First-principles data

| compound | symmetry | method | result |
|---|---|---|---|
| C2H5KN3O3PS2 | P-1, No. 2 | r2SCAN+rVV10 | electrons per atom (filled shells, O 2p) 4.8; band centre from the valence band top (filled shells, O 2p) -3.97 eV; electrons per atom (filled shells, N 2p) 3.9; band centre from the valence band top (filled shells, N 2p) -5.80 eV; electrons per atom (filled shells, H 1s) 0.4; band centre from the valence band top (filled shells, H 1s) -7.86 eV |
| YbAu3 | Pmmn, No. 59 | DFT (r2SCAN) | mean Bader basin volume (Yb) 14.1 Å³; mean Bader basin volume (Au) 21.5 Å³ |
| Ni2HfSn | P6_3/mmc, No. 194 | DFT (r2SCAN) | permittivity at 633 nm (ε1) 6.9; permittivity at 633 nm (ε2) 15 |
| La5RuIn2 | Pbam, No. 55 | DFT (r2SCAN) | energy of formation -0.5 eV per atom |
| Ir2NiGa | Fm-3m, No. 225 | DFT (r2SCAN) | states at the Fermi level per eV per atom of its element (Ir 5d) 0.69; states at the Fermi level per eV per atom of its element (Ni 3d) 1.36; states at the Fermi level per eV per atom of its element (Ga 4s) 0.015; states at the Fermi level per eV per atom of its element (Ga 4p) 0.11 |
| K3ScTa2O8 | P-3m1, No. 164 | r2SCAN + SOC | valence spin splitting 0.00 meV; valence spin splitting coefficient α 0.00 eV Å; conduction spin splitting 0.00 meV; conduction spin splitting coefficient α 0.00 eV Å |
| Ca2H3B5O11 | C2, No. 5 | DFT (r2SCAN) | mean Bader basin volume (Ca) 12.2 Å³; mean Bader basin volume (H) 2.1 Å³; mean Bader basin volume (B) 1.3 Å³; mean Bader basin volume (O) 14.2 Å³ |
| C10H12ClN3O3S | Cc, No. 9 | r2SCAN+rVV10 | field gradient Vzz (S) 4.84 ×10²¹ V/m²; field gradient's asymmetry (S) 0.05; quadrupole coupling size (S) 8.13 MHz; highest NQR line (S) 4.06 MHz; field gradient Vzz (Cl) 2.53 ×10²¹ V/m²; field gradient's asymmetry (Cl) 0.58 |
| GeBr2F10 | P2_1/c, No. 14 | r2SCAN+rVV10 | mean electron mass 2.40 electron masses |
| Li2B2Se5 | C2/c, No. 15 | r2SCAN shifted to the HSE06 gap | calculated onset above band gap 0.30 eV; onset of direct absorption at 10 per μm 3.16 eV; direct absorption at 589 nm 0.00 per μm; efficiency of an ideal solar cell 0.5 μm thick by direct absorption 6.2 % |
| YPdSn3 | Cmmm, No. 65 | DFT (r2SCAN) | energy of formation -0.5 eV per atom |
| NaLa(NH2)4 | Cc | r2SCAN + SOC | valence spin splitting 13 meV; conduction spin splitting 0.00 meV |
| Cu5Ag | Pmmm, No. 47 | DFT (r2SCAN) | permittivity at 633 nm (ε1) -11; permittivity at 633 nm (ε2) 7.3 |
| ordered W0.5Mo0.5Ni | Pm, No. 6 | DFT (r2SCAN) | states at Fermi level with spin-orbit coupling 0.87 per eV per atom |
| BaRh4B | P6/mmm, No. 191 | DFT (r2SCAN) | energy of formation -0.3 eV per atom |
| HfNi2ZnSb2 | I-42d, No. 122 | DFT (r2SCAN) | colour CIELAB (L*) 75; colour CIELAB (a*) -2; colour CIELAB (b*) 1; colour CIELAB (C*) 2 |
| C10H22Cl2CuN2O8S2 | P-1, No. 2 | r2SCAN+rVV10 | site moments (N) 0.04 μB; site moments (Cu) 0.50 μB; site moments (S) 0.06 μB |
| La3WO6(BO3) | P6_3, No. 173 | GW (G₀W₀@r2SCAN) | calculated band gap 5.3 eV |
| tantalum(IV) oxide | P2_1/c, No. 14 | r2SCAN shifted to the HSE06 gap | refractive index at 589 nm (along b) 2.87; refractive index at 589 nm (at 9° from c) 3.09; refractive index at 589 nm (nearly perpendicular to the bc plane) 3.45 |
| Pd3Bi2S2 | C2/m, No. 12 | DFT (r2SCAN) | electrons per atom (filled shells, S 3p) 4.5; band centre from the Fermi level (filled shells, S 3p) -3.96 eV |
| VFe4Rh | F-43m, No. 216 | DFT (r2SCAN) | electrons per atom (filled shells, V 3d) 3.8; band centre from the Fermi level (filled shells, V 3d) -1.86 eV; electrons per atom (filled shells, Fe 3d) 6.7; band centre from the Fermi level (filled shells, Fe 3d) -2.61 eV; electrons per atom (filled shells, Rh 4d) 8.4; band centre from the Fermi level (filled shells, Rh 4d) -2.57 eV |
| ordered FeTe0.75Se0.25 | P1, No. 1 | r2SCAN+rVV10 | hole density of states mass 7.3 m_e; effective density of valence states at 300 K 4.9e+20 per cm³; distance to the next valence band of its spin 0.06 eV |
| Sr2CuAu3Ga4 | P-4m2, No. 115 | DFT (r2SCAN) | calculated band gap with spin-orbit coupling 0.00 eV |
| FrCoF6 | P-1, No. 2 | r2SCAN+U | energy of formation -2.0 eV per atom |